Computed values

compound	system	functional	remark	result
atomic Cl adsorbed on Ni-terminated δ-Ni2Si(100) (axes b < a < c) precovered with 3.8 SiCl per nm²	1.05 nm² cell	RPBE//rev-vdW-DF2	the same calculation in rev-vdW-DF2 missed its lab check on clean surfaces	chemisorption or physisorption energy (negative if bound) -2.84 eV; change in E_ads with respect to the pristine surface (positive = less strongly bound) 0.24 eV
Cl-precovered Mo(110) (8.9 Cl per nm²) with adsorbed CH₃CH₂OH	slab area 1.12 × 10⁻¹⁴ cm² per cell	optB88-vdW//rev-vdW-DF2	the same calculation in rev-vdW-DF2 missed its lab check on clean surfaces	chemisorption or physisorption energy (negative if bound) -0.34 eV
Ti(CH₃)Cl₃ adsorbed on the C₂H₅-precovered Al-terminated Al₃Ti(110) surface (5.7 C₂H₅/nm²)	slab area 1.4 × 10⁻¹⁴ cm² per cell	r2SCAN+rVV10//rev-vdW-DF2	the same calculation in rev-vdW-DF2 missed its lab check on clean surfaces; an adsorbed state may be short-lived	chemisorption or physisorption energy (negative if bound) -0.39 eV
clean GaN(101̄0) with adsorbed W(CO)₆	molecular adsorption, coverage 1.01 nm⁻²	RPBE-D3//r2SCAN+rVV10	not checked against measurements; at best metastable, as a reacted form is lower in r2SCAN+rVV10	E_slab+ads − E_slab − E_ads,free -1.50 eV